First-principles data

When orthorhombic ordered Si0.25Ge0.75C [Amm2] is calculated with RPA@r2SCAN, the SiC–GeC mixing energy (P42/mnm endmembers as reference) is 7.745 meV atom⁻¹. We ran HSE12 on SiGeC2 [Pmn21] (remark: doubtful: it includes the strain energy of another functional's geometry) and found that its SiC–GeC mixing energy (P42/mnm endmembers as reference) is 17.60 meV atom⁻¹.